DFT results

Compound & Case & Functional & Remark & Forward barrier from the adsorbed state [eV] & ΔE‡ relative to separated reactants [eV] \\
\hline
α-cristobalite SiO2(101) with 4.9 single silanols per nm² & reaction O-H* + Ge(OEt)4 → O-Ge(OEt)3* + EtOH (first ligand exchange), 1.63 nm² cell & rev-vdW-DF2//r2SCAN+rVV10 & r2SCAN+rVV10 missed its lab check on barriers & 0.80 & -0.45 \\